Simulation summary

formula  system  method  r_Ir–Cl (bond cleaved in the reaction) [Å]  Mayer bond order for the iridium–chlorine bond that undergoes cleavage in the reaction  r_H–N (bond cleaved in the reaction) [Å]  Mayer bond order for the hydrogen–nitrogen bond that undergoes cleavage in the reaction  r_Ir–N (bond formed during the reaction) [Å]  Ir-N Mayer bond order (bond formed by the reaction)
the reactant complex of the gas-phase protolysis IrCl3 + (CH3)3CNH2 → Ir((CH3)3CNH)Cl2 + HCl  triplet  ωB97X-D3(BJ)  2.26  0.93  1.02  0.94  2.09  0.55